{"formula": "monoclinic lanthanum copper selenide (LaCuSe₂)", "sg": "#14", "case": "CB electrons", "xc": "HSE06 + spin-orbit coupling", "Seebeck coefficient at 300 K (doping 1e+18 per cm³) [μV/K]": -389, "Seebeck coefficient at 300 K (doping 1e+19 per cm³) [μV/K]": -201, "Seebeck coefficient at 300 K (doping 1e+20 per cm³) [μV/K]": -75, "Seebeck coefficient at 300 K (doping 1e+21 per cm³) [μV/K]": -38}